Formula & Symmetry & Method & Result \\
\hline
orthorhombic RbCa2Cl5 & Immm & SCAN+rVV10 & volume 26.5 Å³/atom \\
hexagonal Nb5CN4 & P-6m2 & TM & density of states within about 0.2 eV of the Fermi level 0.309 states/eV per atom \\
BeZn4SeTe4 & R3m & DFT (PBEsol) & volume 25.6 Å³/atom \\
Mg2Cd3Se5 & R3m & r2SCAN meta-GGA & static dielectric constant 8.5 \\